Q: What does MACE-MPA-0 (machine-learned potential) give for ordered Mg<sub>0.25</sub>Cd<sub>0.25</sub>Zn<sub>0.5</sub>O in Pm (+2% uniaxial deformation along [001])?
A: The strain energy is 1.600 meV atom⁻¹ and the uniaxial tensile stress (negative in compression) is 1.953 GPa.

Task: estimate the optB88-vdW result for ordered Ba<sub>0.5</sub>Sr<sub>0.5</sub>ZrO<sub>3</sub> in Fm-3m ([110]–[001] shear strain: +1.12%).
Answer: strain energy 0.492 meV atom⁻¹ and shearing stress (τ) 0.946 GPa

Q: What does DFT-r2SCAN give for ordered AlSb<sub>0.25</sub>As<sub>0.75</sub> in P-43m (+0.75% biaxial strain parallel to (001))?
A: The strain energy is 0.930 meV atom⁻¹ and the mean in-plane stress (negative in compression) is 0.806 GPa.

Task: estimate the MACE-MPA-0 (machine-learned potential) result for Pt<sub>3</sub>PdSi<sub>4</sub> in Pm (-1% biaxial strain parallel to (010)).
Answer: strain energy 2.139 meV atom⁻¹ and mean in-plane stress (negative in compression) -2.278 GPa

Q: What does DFT-r2SCAN give for Zn<sub>3</sub>InAlO<sub>6</sub> in R3m (+1% equibiaxial strain in (0001), other strain components zero)?
A: The strain energy is 2.512 meV atom⁻¹ and the mean in-plane stress (negative in compression) is 3.640 GPa.

Q: What does Tersoff (force field) give for ordered Ge<sub>0.2</sub>Si<sub>0.8</sub> in R-3m (-0.75% uniaxial deformation along [1-100])?
A: The strain energy is 0.496 meV atom⁻¹ and the uniaxial tensile stress (negative in compression) is -1.043 GPa.